Within r2SCAN, BaGe₇P₁₂ in R3̄ is found to have an elastic constant (C11) of 115 GPa, an elastic constant (C12) of 24.0 GPa, an elastic constant (C13) of 21.7 GPa, an elastic constant (C33) of 90.6 GPa, an elastic constant (C44) of 31.8 GPa and an elastic constant (C14) of -1.4 GPa.